Q: What does r2SCAN+rVV10 give for single Cr atom on free-standing monolayer 1H-MoSe2 with a V_MoSe6 vacancy complex (one Mo and its six Se neighbours missing) (remark: not checked against measurements; the empty opening is metastable; assumes that the spin changes freely; leaving the opening costs more; a lower state that displaces an atom of the sheet isn't counted)?
A: The through-sheet diffusion barrier from the deepest site is 0.38 eV.

Task: estimate the HSE06+rVV10 on r2SCAN+rVV10 geometries result for one W atom on free-standing pristine monolayer 1H-MoS2 (remark: not checked against measurements; assumes that the spin changes freely; a lower state that displaces an atom of the sheet isn't counted).
Answer: through-sheet diffusion barrier from the deepest site 2.80 eV

Task: estimate the r2SCAN+rVV10 result for single Ti atom on free-standing monolayer 1H-MoSe2 with a V_MoSe6 vacancy complex (one Mo and its six Se neighbours missing) (remark: not checked against measurements; may not be converged; the empty opening is metastable; leaving the opening costs more).
Answer: through-sheet diffusion barrier from the deepest site 0.70 eV

Q: What does rev-vdW-DF2 on r2SCAN+rVV10 geometries give for one Rh atom adsorbed on free-standing monolayer h-BN with a six-atom (one-ring) hole whose 6 rim atoms are each capped by one H (remark: not checked against measurements; leaving the opening costs more)?
A: The through-sheet diffusion barrier from the deepest site is 0.82 eV.

Q: What does HSE06+rVV10 on r2SCAN+rVV10 geometries give for Nb adatom on free-standing 1L 1H-MoS2 with a V_Mo + 3V_S defect complex of adjacent sites, cut from the upper face (remark: not checked against measurements; leaving the opening costs more)?
A: The through-sheet diffusion barrier from the deepest site is 1.62 eV.